pristine TiN(100), reaction phenol → C6H5O* + H* (by C-H scission, on the surface's metal atoms), 1.16 nm² supercell
functional: optB88-vdW//r²SCAN+rVV10
remark: r2SCAN+rVV10 missed its lab check on barriers
transition-state energy relative to the adsorbed state: 1.55 eV
ΔE‡ relative to the separated reactants: 0.48 eV

α-cristobalite SiO2(101) with 4.9 single silanols per nm², etch step (*O)2ZrF2 + HF(g) → (*O)ZrF3···*OH (HF adding across the Zr-O back bond; once the site has reacted with 1 HF; Zr in place of the reacting Si atom; the site also has a dative bond to *OH), 1.63 nm² cell
functional: HSE06-D3(BJ)//r²SCAN+rVV10
remark: r2SCAN+rVV10 missed its lab check on barriers
intrinsic barrier from the adsorbed state: 0.21 eV
saddle-point energy relative to the separated reactants: -0.34 eV
reverse reaction barrier: 0.30 eV